Calculated properties

r2SCAN-D4//ωB97X-D3(BJ) gives the metathesis reaction Ti(CH₃)Cl₃ + BCl₃ → TiCl₄ + BCl₂CH₃ in the gas phase (remark: not checked against measurements) an activation enthalpy at 298 K (from separated reactants, singlet path) of 69.7 kJ/mol.
PW6B95-D3(BJ)//ωB97X-D3(BJ) gives the metathesis reaction SiBr₄ + SiH₂I₂ → SiBr₃I + SiH₂BrI in the gas phase (remark: not checked against measurements) an activation enthalpy at 298 K (from separated reactants, singlet path) of 156.5 kJ/mol.
PW6B95-D3(BJ)//ωB97X-D3(BJ) predicts that the gas-phase proton-transfer reaction MoO₂(CH₃O)Br + CH₃OH → MoO₂(CH₃O)₂ + HBr (remark: the same calculation in ωB97M-V missed its lab check on activation energies) has an activation enthalpy at 298 K (from separated reactants, singlet path) of 28.8 kJ/mol.
CCSD(T)//ωB97X-D3(BJ) predicts that the metathesis reaction SiHBr₃ + SiH₄ → SiH₂Br₂ + SiH₃Br in the gas phase (remark: not checked against measurements; its basis overbinds saddles with such heavy atoms, so the barrier is probably too low) has an activation enthalpy at 298 K (from separated reactants, singlet path) of 192.1 kJ/mol.
CCSD(T)//ωB97X-D3(BJ) gives the silylation channel of the gas-phase SiH₂I₂ + SiH₂Cl₂ reaction leading to SiHCl₂SiHI₂ + H₂ (remark: not checked against measurements; its basis overbinds saddles with such heavy atoms, so the barrier is probably too low) an activation enthalpy at 298 K (from separated reactants, singlet path) of 270.3 kJ/mol.
PBE0-D3(BJ)//ωB97X-D3(BJ) predicts that the gas-phase oxidative-addition pathway from MoI₄ + H₂ to MoH₂I₄ (remark: the same calculation in ωB97M-V missed its lab check on activation energies; the saddle lies below the product) has an activation enthalpy at 298 K (from separated reactants, singlet path) of 97.6 kJ/mol.
r2SCAN-D4//ωB97X-D3(BJ) predicts that the gas-phase proton-transfer reaction WOFI₃ + HI → WOI₄ + HF (remark: the same calculation in ωB97M-V missed its lab check on activation energies) has an activation enthalpy at 298 K (from separated reactants, singlet path) of 46.1 kJ/mol.
PW6B95-D3(BJ)//ωB97X-D3(BJ) predicts that the gas-phase protolysis SiCl(CH3)3 + PH3 → CH3SiCl(CH3)PH2 + CH4 (remark: the same calculation in ωB97M-V missed its lab check on activation energies) has an activation enthalpy at 298 K (from separated reactants, singlet path) of 262.2 kJ/mol.